PBE gives the (112̄0) surface of MnZnOS (P3m1) (3.6 Å thick film) a surface energy of 0.32 J/m2.
MACE-MPA-0 (machine-learned potential) predicts that the (001) surface of MnSe₂ (Pa3̄) (8.7 Å thick film) (remark: not the ground state) has a surface energy of 0.34 J/m2.
PW91 predicts that the (001) surface of B20 PtAl (P213) (9.7 Å film) (remark: doubtful: it includes the strain energy of another functional's geometry) has a surface energy of 1.35 J/m2.
SevenNet-0+D3(BJ) (machine-learned potential) predicts that the (100) surface of ordered Cs₀.₅Rb₀.₅GaS₂ (C2) (7.1 Å thick film) has a surface energy of 0.24 J/m2.
PBE+D3(BJ) gives the (112̄0) surface of ordered Na₀.₅Li₀.₅Cl (R3̄m) (9.4 Å thick film) (remark: doubtful: it includes the strain energy of another functional's geometry) a surface energy of 0.51 J/m2.
PET-OMat-S (machine-learned potential) gives the (010) surface of CaSc₂ZrO₆ (P2₁/c) (5.1 Å thick film) a surface energy of 0.67 J/m2.
RPBE predicts that the (101̄0) surface of MgS (P6₃mc) (10.4 Å thick film) (remark: doubtful: it includes the strain energy of another functional's geometry) has a surface energy of 0.63 J/m2.
MACE-MPA-0 (machine-learned potential) gives the (110) surface of NaPb (P4/mmm) (4.8 Å film) a surface energy of 0.22 J/m2.
SevenNet-l3i5 (machine-learned potential) gives the (100) surface of anti-rutile Ti₂N (5.0 Å thick film) a surface energy of 1.88 J/m2.
PBE gives the (001) surface of TiW (P2₁/m) (20.5 Å thick film) (remark: doubtful: it includes the strain energy of another functional's geometry) a surface energy of 2.51 J/m2.
PBE predicts that the (010) surface of marcasite-type NiSb₂ (9.5 Å thick film) has a surface energy of 0.72 J/m2.
PBE predicts that the (112̄0) surface of ordered Ga₀.₄Al₀.₆As₀.₈Sb₀.₂ (R3m) (6.2 Å thick film) has a surface energy of 0.62 J/m2.
MACE-MPA-0 (machine-learned potential) gives the (010) surface of LaTaO4 (Cmc21) (15.0 Å film) a surface energy of 0.70 J/m2.
PBE+D3(BJ) gives the (112̄0) surface of CuPt-ordered Ga₀.₅Al₀.₅As (R3m) (8.1 Å thick film) (remark: doubtful: it includes the strain energy of another functional's geometry) a surface energy of 0.92 J/m2.
LDA (VWN) gives the (112̄0) surface of TaN (P6̄m2) (4.4 Å thick film) (remark: doubtful: it includes the strain energy of another functional's geometry) a surface energy of 3.71 J/m2.
PBEsol predicts that the (112̄0) surface of GaVC₂ (R3m) (9.9 Å thick film) has a surface energy of 1.98 J/m2.